2H-WSe2:Cl (P63/mmc, 6.25% Se-site substitution, [Cl] = 2.0×10²¹ cm⁻³), bulk layered material, ordered neutral dopants, lattice constants fixed at pristine r2SCAN+rVV10 values, SOC neglected; r2SCAN on r2SCAN+rVV10 geometries (remark: not checked against measurements); dopant-induced VB edge shift (host-core reference) -0.073 eV; VBM spectral weight 97 %; Cl contribution to the valence band maximum 0.5 %; ΔEC on doping (host-core aligned) -0.174 eV; unfolded weight at the conduction band edge Ec 84 %; atom-projected weight of Cl at the conduction band edge EC 3.1 %
reaction Al(dmap)(CH3)2* → Al(dmap)(CH3)* + CH3* on Al/Cu-terminated θ-CuAl2(101), dmap: 1-dimethylamino-2-propoxide; harmonic transition-state theory on optB88-vdW//rev-vdW-DF2 (remark: the same calculation in rev-vdW-DF2 missed its lab check on barriers; the surface itself rearranges); log₁₀ of the forward rate constant kf (s⁻¹) at 200 °C 5.1; log₁₀ of the forward rate constant kf (s⁻¹) at 300 °C 6.2; log₁₀ of the forward rate constant kf (s⁻¹) at 400 °C 7.0; log₁₀(k_−1/s⁻¹), reverse step, per site with θ = 1 for each reacting adsorbate, T = 300 °C 3.7; reactive sticking coefficient at 300 °C (log10) 0.0
Ge [Fd-3m], (111) surface, 29.5 Å slab, cut between atomic planes 2.46 Å apart, reconstructed in a cell of 4.02 × 6.96 Å, on one of the slab's two faces, for the Ge atom 1.48 Å below the outermost atom; r2SCAN meta-GGA; Bader charge 0.02 e; shortest Ge-Ge interatomic distance 2.467 angstrom
hydroxylated β-Ga2O3(010) at a terminal OH coverage of 5.8 nm⁻² and a bridging OH coverage of 5.8 nm⁻², surface O atom (bonded to Ga, and to Ta of the adsorbate; accepting an H bond from O; 0.4 Å below the adsorbate-free surface's top heavy atom) beside the adsorbed product of the step O-H* + Ta(NMe2)5 → O-Ta(NMe2)4* + HNMe2, adsorbate coverage of 0.73 per nm²; r2SCAN on r2SCAN+rVV10 geometries (remark: the product may have lower forms); net Bader charge of the oxygen atom in the ground state -1.26 e; q_Bader(O) with the core hole (hole charge included) -0.77 e
hexagonal gallium mononitride, Mn_Ga-V_Ga pair, charge -2, spin 3/2, about Cs symmetry, nucleus: Ga with 4 N at 1.94 to 1.96 Å, 3.18 Å from the atom with the most spin; PBEsol on HSE06 geometries (remark: may be spin-contaminated; the isotropic part lacks core polarization); A_iso(⁶⁹Ga) 16.5 MHz; Ga-69 dipolar hyperfine constant A_dip (A∥ = A_iso + 2A_dip) 0.67 MHz
Cl/Si(100)-(2×1) (1 ML, one Cl per dimer atom), C atom (in CH3; bonded to 3 H, and to Si of the surface) of reacted Hf(MeCp)2Me(OMe) (split into C13H17ClHfO (with Cl from the slab, with no bond to the surface) and CH3 (on Si)), adsorbate coverage of 0.42 per nm²; r2SCAN on r2SCAN+rVV10 geometries (remark: other products may be lower); net Bader charge of the carbon atom in the ground state -0.85 e; q_Bader(C) with the core hole (hole charge included) -1.44 e; ΔN_Bader of the adsorbate (core-hole state minus ground state, overestimates charge transfer) 0.29
SiHF3* → SiHF2* + F* on Ir(100); r2SCAN+rVV10//rev-vdW-DF2 (remark: the same calculation in rev-vdW-DF2 missed its lab check; the path may rise further; it probably has a faster way to split; only an estimate, as no saddle converged; a reactant or product has no intact minimum; further bonds break past the saddle); apparent activation energy relative to the gas-phase reactant -0.12 eV
cubic scandium sesquioxide [Ia-3], Ti_i defect, ground-state configuration along the migration path; HSE06 hybrid DFT (remark: not checked against measurements); relaxation volume ΔV_rel of the +2 charge state, Fermi energy at the valence band edge 11.0 Å³; relaxation volume ΔV_rel of the +2 charge state, Fermi energy at the conduction band edge 13.6 Å³
2H-aluminium nitride, Na_Al defect, total spin moment of 2 μB in the +2 charge state and 3 μB in the +1 charge state; HSE06 hybrid DFT (remark: the spin is unsure; may be a broken-symmetry spin state; such energies were too low in their lab check); vertical emission energy for radiative electron capture at charge state +2 5.09 eV; Franck-Condon photoionization energy for hole release from charge +2 0.50 eV
polar orthorhombic (Pca21) HfO2 with N on 3.12% of the anion sites and compensating vacancies on 1.56% of the O sites, (001) film at -2% biaxial strain, Hf32O61N2 cell; r2SCAN+rVV10; mass density 10.782 g/cm3; effective polar-mode frequency 333 cm-1
indium gallium oxide (amorphous, 3 In per 1 Ga), In atom (neighbours O at 2.08, 2.13, 2.14 and 2.16 Å; H at 1.85 Å; nearest metal In at 3.26 Å; 1.85 Å from the defect) at an O vacancy holding one H (charge +1; as H on metal; the missing O was bonded to 4 In; nearest metals In at 1.9 Å, In at 2.3 Å, In at 2.6 Å, In at 2.8 Å and In at 3.3 Å); LAK ΔSCF on r2SCAN geometries (remark: not checked against measurements; a learned potential made the glass; without the cell's charged background, about 0.2 eV higher per unit of positive charge); In 3d XPS binding energy shift vs. the mean over In atoms in the defect-free film 0.39 eV
single adatom of Cu on Al(111) with one quarter of its top-layer sites taken by Pd; r2SCAN+rVV10 (remark: this method missed its lab check on metal adatoms; the adatom is metastable, as it's lower once it enters or rearranges the surface; the adatom is partly embedded, or the surface buckles under it; probably depends on the cell's size; the added element's arrangement is assumed); adsorption energy referenced to the isolated gas-phase atom (negative if bound) -3.293 eV
aqueous oxidation of the Si-H bond of Si(SiH3)(CH3)(OH)-H (a cluster model of silicon with carbon) by peracetic acid, stepwise oxidative pathway, 1 M etchant, 3 added explicit waters; LC-ωPBE-D3(BJ)/SMD//B3LYP-D4 (remark: this method missed its lab check); activation free energy at 25 °C (largest rise from the reactants or any earlier minimum) 126.1 kJ/mol; log₁₀(k_TST/s⁻¹) per bond (25 °C, [etchant] = 1 M) -9.3
ZrCpCl3 + Al(CH3)2 → ZrCpCl2 + Al(CH3)2Cl reaction on Al-terminated ZrAl3(110) in the D0_23 structure, all species adsorbed; optB88-vdW//rev-vdW-DF2 (remark: this method puts whole depositions too far uphill); reaction energy with each species adsorbed separately -0.52 eV
monoclinic ZrO2 [P21/c], interstitial O, net spin 0 μB at charge +2 and 1 μB at charge +1; r2SCAN meta-GGA (remark: one charge is never the lowest (negative U); this method missed its lab check); (+/2+) defect level above the top of the valence band 0.14 eV; (+/2+) defect level below the bottom of the conduction band 4.01 eV
InGaZnO4 (indium gallium zinc oxide) [P2/m], N_O-Sn_In pair, cation-ordered cell, In site with 6 O neighbours (mean In–O 2.19 Å), O site with 1 Ga + 3 In neighbours (mean 2.15 Å), total moment 1 μB at q = +3 and 2 μB at q = +2, metastable configuration at q = +2; HSE06 hybrid DFT (remark: it has rearranged away from the named sites; one charge is never the lowest (negative U); the pair isn't bound at some charges); (2+/3+) defect level above the top of the valence band 2.72 eV; (2+/3+) defect level below the bottom of the conduction band 0.30 eV
interstitial H atom in the vicinity of the a-Y2O3/a-SiO2 interface, 5.6 Å inward from interface 2 in amorphous Y2O3, bonded to 1 O + 1 Y at q = +1 and to 4 Y at q = -2; HSE06 hybrid DFT (remark: one site in one model; its depth differs with its charge); total spin magnetisation in charge state -2 1 Bohr magnetons; shortest bond length of the H atom, to Y, charge state -2 2.107 angstrom; atomic charge of H in the intrinsic atomic orbital basis, charge state -2 -0.26 e; largest atomic Hirshfeld spin population, on Y, charge state -2 0.27 Bohr magnetons
alpha-Al2O3 [R-3c], interstitial Ir, charge -2, spin 1/2, about C1 symmetry, nucleus: Al with 4 O at 1.76 to 1.90 Å and 1 Ir at 2.25 Å, 2.25 Å from the atom with the most spin; DD-PBE0 on HSE06 geometries (remark: a lower, rearranged state exists; the isotropic part lacks core polarization); ²⁷Al isotropic hyperfine coupling constant -7.78 MHz; ²⁷Al dipolar hyperfine coupling b (A∥ = a_iso + 2b) 1.20 MHz
monoclinic hafnium(IV) oxide, F_O-In_Hf pair, oxygen site having 3 hafnium neighbours, mean distance 2.08 Å, excess of spin-up over spin-down worth 1 μB at charge -1 and 0 μB at charge -2; HSE06 hybrid DFT (remark: one charge is never the lowest (negative U); it has rearranged away from the named sites; from an extrapolated curve; such values missed their lab check); ΔE_rel at q = -2, initial geometry q = -1 1.70 eV
amorphous phase of In-Ga-Zn-O with 3:1:1 cation stoichiometry, H atom (of a hydroxyl; nearest O at 0.983 and 1.90 Å; its O has In at 2.13 Å (which has 5 O), In at 2.16 Å (5 O)) at interstitial H (charge -1; as a hydroxyl; nearest metals In at 2.4 Å, In at 2.7 Å, In at 2.7 Å, In at 3.0 Å and Ga at 3.2 Å); HSE06 on r2SCAN geometries (remark: such values missed their lab check, which had only other elements; a learned potential made the glass; the structure isn't a minimum in HSE06; it may ionize in a larger cell; metals trap two of the electrons, and in HSE06 such forms are almost never as stable as charge +1); nuclear quadrupole coupling constant C_Q of ²H 0.245 MHz; asymmetry ηQ of the quadrupole coupling tensor 0.06
S diffusing along the (11-24)[1-100] STGB of hcp Ru; RPBE (remark: the same calculation in r2SCAN missed its lab check; may depend on the cell's width); activation energy in the easiest direction minus the bulk value -0.93 eV; activation energy in the easiest direction minus the bulk value, plus the segregation energy -3.14 eV
CoSi2 (cobalt disilicide) [Fm-3m], La diffusion via vacancies, occupying the Si lattice site, associated with a missing Si atom; optB86b-vdW on r2SCAN geometries (remark: not checked against measurements; a structure wasn't relaxed in its final electronic state; the host rearranges differently round the pair and the lone vacancy); vacancy–solute binding energy, positive for attraction 3.85 eV
the reaction Mo(CO)6(g) + 3 H2O(g) → Mo(s) + 3 CO2(g) + 3 CO(g) + 3 H2(g); r2SCAN+rVV10//rev-vdW-DF2 (remark: this method missed its lab check, putting depositions too far uphill); reaction energy from total electronic energies 3.02 eV; free energy change of the reaction at 200 °C, 1 bar of each gas -0.50 eV; free energy change of the reaction at 300 °C, 1 bar of each gas -1.10 eV; free energy change of the reaction at 400 °C, 1 bar of each gas -1.69 eV
AlN, layered hexagonal, buckling suppressed by constraint, cation-site dopants Mg (8.33%) and Ti (8.33%), epitaxially strained to the (0001) plane of the wurtzite phase at +3% biaxial strain, single Al40Mg4Ti4N48 SQS; r2SCAN+rVV10 (remark: not checked against measurements); cell parameter a 3.241 angstrom; unit-cell parameter c 4.267 angstrom